Task: estimate the LAK on r2SCAN geometries result for an O atom (neighbours Ga at 1.81 Å (which has 4 O), Zn at 1.97 Å (4 O), In at 2.15 Å (5 O); 2.81 Å from the defect) at an O vacancy (charge +1; the missing O was bonded to 2 In and 1 Ga; nearest metals Ga at 1.3 Å, In at 1.9 Å, In at 2.7 Å, Ga at 3.3 Å and Zn at 3.6 Å) in low-density non-crystalline InGaZnO<sub>4</sub> (mass density 5.53 g/cm³) (remark: not checked against measurements; a learned potential made the glass; this form is never the stable one in HSE06).
Answer: isotropic ¹⁷O hyperfine coupling -28.1 MHz, principal ¹⁷O hyperfine value (smallest in size) -18.3 MHz, principal ¹⁷O hyperfine value (middle in size) -18.7 MHz and principal ¹⁷O hyperfine value (largest in size) -47.3 MHz

Task: estimate the transition-state theory on r2SCAN+rVV10 result for the reaction O-H* + Ru(tmm)(CO)3 → O-Ru(CO)3(tmm·H)* (Ru(tmm)(CO)3 = tricarbonyl(trimethylenemethane)ruthenium) at a full inhibitor layer of (3-aminopropyl)triethoxysilane (bound by APTES + H* → SiC7H18NO2* + C2H6O; 1.4 per nm²), less one molecule per cell, on amorphous SiO<sub>2</sub> with 4.1 OH/nm² (1.45 nm² cell, gas at 10 Pa) (remark: not checked against measurements; from a constrained structure, not a true saddle; one patch of a glass that a learned potential made; the slab has a lower form; with estimated vibrations).
Answer: Arrhenius activation energy of the reaction from the adsorbed state (250 °C) 1.28 eV, log10 of the prefactor of the reaction from the adsorbed state in s⁻¹ (250 °C) 11.9, log10 of the rate constant of the reaction from the adsorbed state in s⁻¹ (250 °C) -0.4, log10 of the reverse rate constant in s⁻¹ (250 °C) -0.4 and log10 of the forward rate per site in s⁻¹, ignoring the reverse reaction (250 °C) -7.3